Calculated properties

Formula & System & Method & Remark & Thermochemical threshold E_th(0 K) [eV] \\
\hline
SiCl₃⁻ formation from gaseous Si(SiCl₃)Cl by electron-induced ion-pair dissociation, leaving SiCl⁺ & - & B2GP-PLYP-D3(BJ)//ωB97X-D3(BJ) & not checked against measurements & 6.96 \\
gas-phase dissociative ionization e⁻ + In(NMe2) → In⁺ + NMe2 + 2 e⁻ & - & CCSD(T)//ωB97X-D3(BJ) & not checked against measurements & 8.28 \\
gas-phase dissociative electron attachment e⁻ + ReO3Me → ReO3 + CH3⁻ & - & ωB97M-V//ωB97X-D3(BJ) & not checked against measurements & 3.39 \\
the gas-phase dissociative electron attachment e⁻ + PtOBr2 → PtBr2⁻ + O & - & B2GP-PLYP-D3(BJ)//ωB97X-D3(BJ) & not checked against measurements; a ground state's spin is unsure & -0.93 \\
the gas-phase dissociative ionization e⁻ + Nb(NtBu)(NEt2)2 → Nb(NEt2)2⁺ (rearranged) + NtBu + 2 e⁻ & - & ωB97M-V//ωB97X-D3(BJ) & not checked against measurements & 10.82 \\
gas-phase dissociative electron attachment e⁻ + MoCl3(PMe3) → MoCl3⁻ + PMe3 & - & PBE0-D3(BJ)//ωB97X-D3(BJ) & not checked against measurements; a ground state's spin is unsure & -0.83 \\
loss of H⁻ from C₂H₅F on gas-phase electron attachment to leave neutral CH₃CHF & parent molecule: fluoroethane & PBE0-D3(BJ)//ωB97X-D3(BJ) & not checked against measurements & 3.42 \\
the gas-phase dissociative ionization e⁻ + WCp(CO)2 → WCp(CO)⁺ + CO + 2 e⁻ & - & ωB97M-V//ωB97X-D3(BJ) & not checked against measurements; a ground state's spin is unsure & 8.84 \\
the gas-phase ion-pair formation e⁻ + Ir(MeCp)(cod) → Ir(MeCp)⁻ + cod⁺ + e⁻ & cod: 1,5-cyclooctadiene & ωB97M-V//ωB97X-D3(BJ) & not checked against measurements & 12.68 \\
the gas-phase dissociative ionization e⁻ + TiHCl3 → TiCl3⁺ + H + 2 e⁻ & - & r²SCAN-D4//ωB97X-D3(BJ) & not checked against measurements & 10.93 \\
Br-atom loss on electron ionization of gaseous TaClBr₃ (products: TaClBr₂⁺ + Br + 2 e⁻) & - & CCSD(T)//ωB97X-D3(BJ) & not checked against measurements & 11.05 \\
loss of Cl⁻ from IrOCl₄ on gas-phase electron attachment to leave neutral IrOCl₃ & - & B2GP-PLYP-D3(BJ)//ωB97X-D3(BJ) & not checked against measurements & -2.22 \\
gas-phase dissociative electron attachment e⁻ + MeOH → CH2OH + H⁻ & parent molecule: methanol & PBE0-D3(BJ)//ωB97X-D3(BJ) & not checked against measurements & 3.32 \\
gas-phase DEA channel MgCl(SH) + e⁻ → MgCl + SH⁻ & - & CCSD(T)//ωB97X-D3(BJ) & not checked against measurements & 1.30 \\
the gas-phase dissociative ionization e⁻ + In(OMe)3 → In(OMe)2 + OCH3⁺ (rearranged) + 2 e⁻ & - & CCSD(T)//ωB97X-D3(BJ) & not checked against measurements & 10.11 \\
gas-phase dipolar dissociation Sc(SiH₃)₃ + e⁻ → Sc(SiH₃)₂⁺ (rearranged) + SiH₃⁻ + e⁻ & - & ωB97M-V//ωB97X-D3(BJ) & not checked against measurements; unsure, as CCSD(T) disagrees & 6.82 \\